1. alpha-PbO2-type GeO2, substitutional sulfur impurity at the oxygen site: r2SCAN with HSE06 band edges (remark: further charges may be stable) charge-state transition level (3+/2+) referenced to the VBM 0.42 eV, charge-state transition level (3+/2+) under the CBM 3.56 eV, charge-state transition level (2+/0) referenced to the VBM 2.10 eV, charge-state transition level (2+/0) under the CBM 1.88 eV
2. Sr3W2O9 (space group C2/c, no. 15), vacant oxygen site, Wyck. 8f, x/a = 0.16, y/b = 0.01, z/c = 0.41: r2SCAN with HSE06 band edges (remark: further charges may be stable) charge-state transition level (2+/+) referenced to the VBM 3.42 eV, charge-state transition level (2+/+) under the CBM 0.87 eV
3. olivine Mg2GeO4, substitutional nitrogen impurity at the oxygen site, 4c position, (x, y, z) = (0.41, 0.25, 0.29): r2SCAN with HSE06 band edges charge-state transition level (+/0) referenced to the VBM 1.10 eV, charge-state transition level (+/0) under the CBM 4.37 eV, charge-state transition level (0/−) referenced to the VBM 2.77 eV, charge-state transition level (0/−) under the CBM 2.70 eV
4. HfZrO4 (space group Pc, no. 7), substitutional magnesium impurity at the hafnium site paired with a substitutional magnesium impurity at the hafnium site, ordered arrangement of the alloy atoms: HSE06 (remark: the host may rearrange around Mg_Hf–Mg_Hf(-2); Mg_Hf–Mg_Hf(-4) can rearrange into a lower defect; Mg_Hf–Mg_Hf(-4) may not be converged) charge-state transition level (2−/4−) referenced to the VBM 1.99 eV, charge-state transition level (2−/4−) under the CBM 3.59 eV
5. pyrophyllite dehydroxylate (Al2Si4O11), native oxygen interstitial: r2SCAN+rVV10 with HSE06 band edges (remark: further charges may be stable) charge-state transition level (0/−) referenced to the VBM 2.34 eV, charge-state transition level (0/−) under the CBM 3.77 eV, charge-state transition level (−/2−) referenced to the VBM 3.64 eV, charge-state transition level (−/2−) under the CBM 2.48 eV
6. LaY7O12 (space group C2/c, no. 15), native yttrium interstitial: HSE06 (remark: further charges may be stable) charge-state transition level (3+/2+) referenced to the VBM 4.22 eV, charge-state transition level (3+/2+) under the CBM 1.35 eV, charge-state transition level (2+/+) referenced to the VBM 4.43 eV, charge-state transition level (2+/+) under the CBM 1.14 eV, charge-state transition level (+/−) referenced to the VBM 4.85 eV, charge-state transition level (+/−) under the CBM 0.72 eV
7. 10H-SiC (space group P3m1, no. 156), substitutional aluminum impurity at the silicon site, 1b site (1/3, 2/3, 0.1): r2SCAN with HSE06 band edges (remark: further charges may be stable) charge-state transition level (0/−) referenced to the VBM 0.51 eV, charge-state transition level (0/−) under the CBM 2.39 eV; vs lab value: SiC (4H, P63mc): defect level above the valence band 0.19 eV (for Al, acceptor, shallower of two levels, thermal admittance spectroscopy); SiC (6H, P63mc): defect level above the valence band 0.27 eV (for Al, acceptor, thermal ionisation energy)
8. Zn5Se4S (space group R3m, no. 160), substitutional lithium impurity at the zinc site, site 3a: 0 0 0: DD-RSH-CAM (remark: further charges may be stable) charge-state transition level (+/−) referenced to the VBM 0.12 eV, charge-state transition level (+/−) under the CBM 2.96 eV
9. BaTa2O6 (space group P-31m, no. 162), native tantalum interstitial: HSE06 charge-state transition level (5+/4+) referenced to the VBM 3.21 eV, charge-state transition level (5+/4+) under the CBM 2.72 eV, charge-state transition level (4+/3+) referenced to the VBM 3.49 eV, charge-state transition level (4+/3+) under the CBM 2.44 eV, charge-state transition level (3+/2+) referenced to the VBM 3.99 eV, charge-state transition level (3+/2+) under the CBM 1.94 eV
10. Zn2TeSe (space group P3m1, no. 156), substitutional fluorine impurity at the selenium site: r2SCAN+rVV10 with HSE06 band edges charge-state transition level (+/−) referenced to the VBM 1.16 eV, charge-state transition level (+/−) under the CBM 0.34 eV
11. HgGa4Sb4Te (space group R3m), Te vacancy: r2SCAN+rVV10 with HSE06 band edges charge-state transition level (0/−) referenced to the VBM 0.20 eV, charge-state transition level (0/−) under the CBM 0.37 eV, charge-state transition level (−/2−) referenced to the VBM 0.33 eV, charge-state transition level (−/2−) under the CBM 0.25 eV
12. Mg2HgS3 (space group Fdd2, no. 43), substitutional iron impurity at the magnesium site, site 8a: 0 0 0: HSE06 charge-state transition level (+/0) referenced to the VBM 1.08 eV, charge-state transition level (+/0) under the CBM 1.67 eV